## antimony(III) sulfide (Sb2S3), sheet
HSE06 results
valence band maximum below the vacuum level: 6.57 eV

## InGaS2 (P-3m1), sheet, 3 layers
r2SCAN+D3(BJ) results
remark: doubtful
valence band maximum below the vacuum level: 5.97 eV

## GST225 (Ge2Sb2Te5) (Cm), (010)-oriented surface, film 6.1 angstroms in thickness
HSE06 results
valence band maximum below the vacuum level: 4.81 eV

## 2H-WSSe (P6_3mc), sheet, 1 ML
HSE06@PBE results
remark: doubtful
valence band maximum below the vacuum level: 5.23 eV

## Cs1 Rb1 Se1 (P4/nmm), (100)-oriented surface, film 11.5 angstroms in thickness
PW91 results
valence band maximum below the vacuum level: 2.70 eV

## ordered GaSe0.5S0.5, sheet
PBE+D4 results
remark: doubtful
valence band maximum below the vacuum level: 5.92 eV

## 4H-germanium, (0001)-oriented surface, H-passivated thin film, t = 19.7 Å
HSE06 results
valence band maximum below the vacuum level: 4.56 eV

## Sn2AsBr (Pmn21), sheet, 2 layers
HSE03 results
valence band maximum below the vacuum level: 5.34 eV